Calculated properties

1. Si(001)–SiO2 interface model 2, O atom (bonded to 2 Si at 1.69 Å with an angle of 139°; 2.0 Å into the Si from the interface) in a stack: DFT-HSE06 (remark: one small model of the interface) O IAO charge (ground state) -0.87 e
2. o-HfO2(100) on a-Al2O3, O atom (bonded to 2 Al at 1.92 to 1.96 Å and 2 Hf at 2.03 to 2.75 Å; 0.1 Å into the orthorhombic HfO2 from the interface) in a stack: DFT-HSE06 (remark: one small model of the interface) O IAO charge (ground state) -0.83 e
3. Al2O3/Al0.25Ga0.75N(0001) interface, O atom (bonded to 3 Al at 1.74 to 1.93 Å; 3.1 Å from the defect's centre; 1.2 Å into the amorphous Al2O3 from the interface at the N face (000-1) of Al0.25Ga0.75N) at an O vacancy with added 2 F (charge 0; 1.2 Å into the amorphous Al2O3 from the interface at the N face (000-1) of Al0.25Ga0.75N) in a stack: DFT-HSE06 (remark: one small model of the interface; the glass has partly ordered) O IAO charge (ground state) -0.89 e
4. SiO2 on Si0.75Ge0.25(001) strained to Si, O atom (bonded to 2 Si at 1.61 to 1.67 Å with an angle of 130°; 3.5 Å from the defect's centre; 1.3 Å into the amorphous SiO2 from the interface) at an O vacancy with added F (charge 0; spin moment 1 μB; 3.8 Å into the amorphous SiO2 from the interface) in a stack: DFT-HSE06 (remark: one small model of the interface; the alloy is an ordered stand-in) O IAO charge (ground state) -0.90 e
5. HfO2/nitrided SiO2 on Si(001), O atom (bonded to 1 Si at 1.63 Å and 2 Hf at 2.26 to 2.30 Å; 1.8 Å into the amorphous SiO2 from the SiO2/HfO2 interface nearest the channel's upper face) in a stack: DFT-HSE06 (remark: one small model of the interface) O IAO charge (ground state) -0.87 e
6. a-HfO2/a-SiO2 stack, O atom (bonded to 3 Hf at 2.02 to 2.11 Å; 2.3 Å from the defect's centre; 1.2 Å into the amorphous HfO2 from the interface) at interstitial H (charge -1; 3.0 Å into the amorphous HfO2 from the interface) in a stack: DFT-HSE06 (remark: one small model of the interface) O IAO charge (ground state) -0.73 e
7. Al2O3/GaN(0001) interface, O atom (bonded to 1 Al at 1.78 Å and 1 Ga at 1.85 Å with an angle of 121°; 0.9 Å into the amorphous Al2O3 from the interface at the Ga face (0001) of GaN) in a stack: DFT-HSE06 (remark: one small model of the interface; the glass has partly ordered) O IAO charge (ground state) -0.85 e
8. o-Hf0.5Zr0.5O2(100) on a-SiO2, O atom (bonded to 2 Hf at 2.10 to 2.31 Å and 2 Zr at 2.13 to 2.25 Å; 2.8 Å into the orthorhombic Hf0.5Zr0.5O2 from the interface) in a stack: DFT-HSE06 (remark: one small model of the interface; the alloy is an ordered stand-in) O IAO charge (ground state) -0.81 e